Computed values

formula & system & functional & remark & result \\
\hline
amorphous HfO2 with 6.7 F atoms/nm² & C atom (bonded to H and 2 C; one of 5 alike) of intact adsorbed aniline, adsorbed at an areal density of 0.84/nm² & r2SCAN+rVV10 & one small patch, and a learned potential made the glass; the surface is metastable, as it has a lower form & C–H bond length 1.08 Å; d_C-C 1.39 Å; vertical offset Δz from the highest non-H atom of the pre-adsorption surface -0.4 Å \\
clean Cu(111) & C atom (in C3H9Si; bonded to 3 H and Si; one of 3 alike) of the adsorbed product of the step SiMe3(NMe2) → SiMe3* + NMe2*, adsorbed at an areal density of 1.14/nm² & PBEsol ΔSCF on r2SCAN+rVV10 geometries & its lab check passed, but had no case like this; the product may have lower forms & Fermi-referenced C 1s XPS binding energy calibrated to a single measured peak 283.68 eV \\
reaction HCl* → Cl* + H* on Si-terminated tetragonal MoSi2(112) precovered with 3.2 Cl per nm² & periodic surface cell of 1.24 square nanometres & RPBE//rev-vdW-DF2 & any barrier to entering the layer is left out & ETS − E(gas-phase reactant) 0.41 eV \\
Sb(SiH3) + SiH3 dissociation channel of the isolated Sb(SiH3)2 molecule & - & PBE0-D3(BJ)//ωB97X-D3(BJ) & not checked against measurements & 0 K bond dissociation energy 2.37 eV \\
formation of Mo(NH2)(OH)Cl4 from MoOCl4 and NH3 via gas-phase addition & - & transition-state theory with Eckart tunneling on r2SCAN-D4//ωB97X-D3(BJ) & not checked against measurements; may be far slower at low pressure & base-10 logarithm of the limiting high-pressure rate constant k∞ in cm³ molecule⁻¹ s⁻¹ at 100 °C -32.1; base-10 logarithm of the limiting high-pressure rate constant k∞ in cm³ molecule⁻¹ s⁻¹ at 200 °C -28.2; base-10 logarithm of the limiting high-pressure rate constant k∞ in cm³ molecule⁻¹ s⁻¹ at 300 °C -25.5; base-10 logarithm of the limiting high-pressure rate constant k∞ in cm³ molecule⁻¹ s⁻¹ at 400 °C -23.7 \\
amorphous InGaZnO4 & O atom (bonded to 3 In and 1 Zn; 3.48 Å from the defect) at interstitial H (charge +1; as a hydroxyl; nearest metals Ga at 2.3 Å, Zn at 2.5 Å, Zn at 2.5 Å, In at 2.6 Å and Zn at 2.7 Å) & r2SCAN & not checked against measurements; a learned potential made the glass; without the cell's charged background, about 0.2 eV higher per unit of positive charge; with the core hole its sign may differ & initial-state contribution to the O 1s binding energy shift from the average over O atoms in the defect-free film -0.25 eV; defect-induced initial-state shift in the O 1s binding energy of the same atom 0.07 eV \\
SiClF2(a) → SiClF(a) + F(a) on CoSi(100)-Co/Si & - & rev-vdW-DF2 & this method missed its lab check; no saddle was found on the path; the top lies below the separated reactants or products & Ea along the proposed path (from the adsorbed reactant) 0.51 eV \\
H interstitial in a TiN(001)/monoclinic ZrO2(010)/TiN(001) stack & sheet concentration of 9.2×10¹³ cm⁻² in monoclinic-phase ZrO2, located 9.2 Å from the electrode's outer atomic plane at interface 2 & LAK & one site in one model; the defect moves or rebonds away from this site; includes a wider rearrangement of the stack; only one void was searched; not checked against measurements & formation energy with EF at the electrode Fermi level, relative to H2 molecules -0.57 eV \\